{"compound": "smithsonite (ZnCO3)", "space_group": "R-3c", "method": "r2SCAN+rVV10", "calculated bandgap energy [eV]": 4.40}
{"compound": "α-Bi₂Ti₄O₁₁ (201̄)/fluorite CaF₂ (111) stack, fit 2", "method": "r2SCAN+rVV10", "interface separation energy [J/m²]": 0.458, "minimum distance across the interface d_min [Å]": 2.12, "interfacial dipole [eV]": 0.245}
{"compound": "Fd-3m SrPd2(100) on R-3m NaInS2(10-14)", "method": "r2SCAN+rVV10", "remark": "this method failed a lab check: work of separation", "interface separation energy [J/m²]": 1.23}
{"compound": "Ta (110) on a wurtzite-type BeO (101̄0) substrate", "method": "r2SCAN+rVV10", "remark": "this method failed a lab check: a work of adhesion's change between two substrates", "work of interfacial separation per unit area [J/m²]": 1.05, "metal–substrate work of adhesion W_a (not exceeding 2σ_metal) [J/m²]": 1.05, "angle of contact [°]": 129}
{"compound": "tetragonal CuInSe₂ (101)/antifluorite K₂S (110) stack", "method": "r2SCAN+rVV10", "interface separation energy [J/m²]": 0.625, "minimum distance across the interface d_min [Å]": 2.48, "interfacial dipole [eV]": 2.36}
{"compound": "Mo (110) on a rock salt-type TiC (110) substrate", "method": "r2SCAN+rVV10", "vertical distance across the interface [Å]": 1.49}
{"compound": "In0.5625Al0.4375As0.75Sb0.25/GaAs0.4375Sb0.5625 on InAs(001)", "method": "HSE06 + spin-orbit coupling", "E_c(GaAs₀.₄₃₇₅Sb₀.₅₆₂₅) - E_c(In₀.₅₆₂₅Al₀.₄₃₇₅As₀.₇₅Sb₀.₂₅) [eV]": -0.0920, "E_v(In₀.₅₆₂₅Al₀.₄₃₇₅As₀.₇₅Sb₀.₂₅) - E_v(GaAs₀.₄₃₇₅Sb₀.₅₆₂₅) [eV]": -0.473, "calculated E_g(In₀.₅₆₂₅Al₀.₄₃₇₅As₀.₇₅Sb₀.₂₅) [eV]": 0.853, "calculated E_g(GaAs₀.₄₃₇₅Sb₀.₅₆₂₅) [eV]": 0.287}
{"compound": "hexagonal Ta₄AlC₃ (0001)/cubic ZnS (110) stack", "method": "r2SCAN+rVV10", "minimum distance across the interface d_min [Å]": 2.51, "interfacial dipole [eV]": 1.03}
{"compound": "cubic LaTe (100)/hexagonal CdS (101̄0) stack", "method": "r2SCAN+rVV10", "minimum distance across the interface d_min [Å]": 2.90, "interfacial dipole [eV]": -1.53}
{"compound": "cubic SrF₂ (110)/orthorhombic SrZrO₃ (001) stack", "method": "r2SCAN+rVV10", "interface separation energy [J/m²]": 0.956, "minimum distance across the interface d_min [Å]": 2.19, "interfacial dipole [eV]": -1.76}
{"compound": "tetragonal TiAlN₂ (001) [rock salt (100)]/monoclinic Y₂GeO₅ (101̄) stack", "method": "r2SCAN+rVV10", "minimum distance across the interface d_min [Å]": 1.80, "interfacial dipole [eV]": -0.115}
{"compound": "monoclinic TaSb₂ (201̄)/orthorhombic Zn₂SnO₄ (010) [spinel (110)]", "method": "r2SCAN+rVV10 with HSE06 band edges", "remark": "this method failed a lab check: a barrier's change between two metals on one substrate", "n-type SBH [eV]": 0.0230, "p-type SBH [eV]": 2.79}